Crystal & Space group & Functional & Result \\
\hline
In8Bi & I4/mmm & r2SCAN & energy above the convex hull 58 meV atom⁻¹ \\
MoO$_{2}$F & No. 8 & r2SCAN+U & energy above the convex hull 3 meV atom⁻¹ \\
Gd$_{2}$Re$_{2}$Si$_{2}$B & No. 12 & r2SCAN & energy above the convex hull 9 meV atom⁻¹ \\
V$_{2}$MoZn & No. 123 & r2SCAN & energy above the convex hull 67 meV atom⁻¹ \\
MgIn$_{3}$Ga & No. 2 & r2SCAN & energy above the convex hull 67 meV atom⁻¹ \\
NbV4Ru5 & P4/mmm & r2SCAN & energy above the convex hull 23 meV atom⁻¹ \\
MgIn$_{2}$Sn & No. 65 & r2SCAN & energy above the convex hull 99 meV atom⁻¹ \\
V$_{2}$AlN & No. 194 & r2SCAN & energy above the convex hull 40 meV atom⁻¹ \\
Sr4RhSn & C2/c & r2SCAN & energy above the convex hull 50 meV atom⁻¹; Fermi-level density of states 0.32 per eV per atom; bare electronic specific heat coefficient γ 4.56 mJ/(mol K²) \\
In$_{3}$Ga$_{2}$ & No. 127 & r2SCAN & energy above the convex hull 78 meV atom⁻¹ \\
BaLa2Rh9 & R-3m & r2SCAN & energy above the convex hull 27 meV atom⁻¹ \\
TiNbMnFe & F-43m & r2SCAN & energy above the convex hull 54 meV atom⁻¹ \\
Ba2Rh3 & Cmce & r2SCAN & energy above the convex hull 3 meV atom⁻¹ \\
Y$_{4}$ZnPTe$_{2}$ & No. 10 & r2SCAN+rVV10 & energy above the convex hull 74 meV atom⁻¹; atomization energy per atom 4.80 eV per atom; Fermi-level density of states 0.47 per eV per atom; bare electronic specific heat coefficient γ 8.80 mJ/(mol K²); density ρ 5.56 g/cm3; E$_{form}$ (SOC) -1.341 eV per atom \\
NaTeCl$_{6}$ & No. 12 & r2SCAN+rVV10 & energy above the convex hull 68 meV atom⁻¹; atomization energy per atom 2.44 eV per atom; density ρ 2.78 g/cm3; E$_{form}$ (SOC) -0.990 eV per atom \\
In$_{7}$Ga$_{3}$Sn$_{2}$ & No. 10 & r2SCAN & energy above the convex hull 91 meV atom⁻¹ \\
K$_{3}$CuPd$_{2}$F$_{9}$ & No. 12 & r2SCAN+U & energy above the convex hull 16 meV atom⁻¹ \\
Cs$_{2}$UMo$_{3}$O$_{12}$ & No. 13 & r2SCAN+U & energy above the convex hull 46 meV atom⁻¹; density ρ 5.55 g/cm3 \\
Hf$_{2}$CrSi$_{2}$ & No. 12 & r2SCAN & energy above the convex hull 50 meV atom⁻¹ \\
LaYC & No. 12 & r2SCAN+rVV10 & energy above the convex hull 34 meV atom⁻¹; atomization energy per atom 5.72 eV per atom; Fermi-level density of states 0.61 per eV per atom; bare electronic specific heat coefficient γ 4.35 mJ/(mol K²); density ρ 5.24 g/cm3 \\
VCu$_{5}$Zn$_{4}$ & No. 123 & r2SCAN & energy above the convex hull 32 meV atom⁻¹ \\
U$_{3}$Bi$_{4}$ & No. 220 & r2SCAN+rVV10 & energy above the convex hull 18 meV atom⁻¹ \\
TlIn$_{2}$NpI$_{6}$ & No. 146 & r2SCAN+rVV10 & energy above the convex hull 69 meV atom⁻¹ \\
Sr$_{2}$NiSi & No. 160 & r2SCAN+rVV10 & energy above the convex hull 59 meV atom⁻¹; atomization energy per atom 3.77 eV per atom; Fermi-level density of states 0.82 per eV per atom; bare electronic specific heat coefficient γ 7.76 mJ/(mol K²); density ρ 3.64 g/cm3 \\